Formula	Symmetry	Case	Functional	Calculated Eg [eV]
BrHIY	P6₃mc	freestanding sheet, 4 layers	HSE06+D3	3.77
Cu₅Pt₇	C2/m	-	HSE06	0.00
SeZr₃	-	(110) slab, about 8 Å thick, with Ti for the outermost Zr	HSE06	0.00
Mo2SeTe3	C2/m	-	PBEsol	0.63